Simulation summary

Crystal & Space group & Method & Heat of formation [eV per atom] \\
\hline
InAlZn2 & P4/mmm & BEEF-vdW & 0.1 \\
Cs3Rb3H3BrCl2 & Cm & DFT (r2SCAN) & -1.2 \\